Simulation summary

low-density amorphous InGaZnO4 (4.75 g/cm³), Ga atom (bonded to 4 O; 2.44 Å from the defect) at an O vacancy holding two H (charge +2; as one H on metal and a hydroxyl; the missing O was bonded to 2 In and 1 Ga; nearest metals Ga at 1.7 Å, In at 2.0 Å, In at 2.4 Å, Ga at 3.3 Å and Zn at 3.8 Å)
functional: LAK on r²SCAN geometries
remark: such values missed their lab check; a learned potential made the glass
quadrupole coupling C_Q of ⁷¹Ga: 21.5 MHz

Ga2O3 (amorphous), Ga atom (bonded to 4 O; 3.16 Å from the defect) at an O vacancy holding one H (charge -1; as H on metal; the missing O was bonded to 3 Ga; nearest metals Ga at 1.7 Å, Ga at 1.9 Å, Ga at 2.3 Å, Ga at 3.4 Å and Ga at 3.6 Å)
functional: HSE06 on r²SCAN geometries
remark: such values missed their lab check; a learned potential made the glass; metals trap two of the electrons, and in HSE06 such forms are almost never as stable as charge +1; the sign means little, as η is near 1
quadrupole coupling C_Q of ⁷¹Ga: -17.8 MHz

amorphous In-Ga-Zn oxide (In:Ga:Zn = 1:3:2), Ga atom (bonded to 4 O; 2.64 Å from the defect) at an O vacancy (charge +2; the missing O was bonded to 1 In and 3 Ga; nearest metals Ga at 2.2 Å, In at 2.3 Å, Ga at 2.5 Å, Ga at 2.6 Å and Ga at 3.0 Å)
functional: HSE06 on r²SCAN geometries
remark: such values missed their lab check; a learned potential made the glass
quadrupole coupling C_Q of ⁷¹Ga: 31.1 MHz

amorphous oxide with a metal composition of In:Ga:Zn = 2:1:1, Ga atom (bonded to 4 O at 1.83 to 1.88 Å), defect-free, quenched sample 6
functional: r²SCAN with semicore states
remark: such values missed their lab check; a learned potential made the glass
quadrupole coupling C_Q of ⁷¹Ga: 20.5 MHz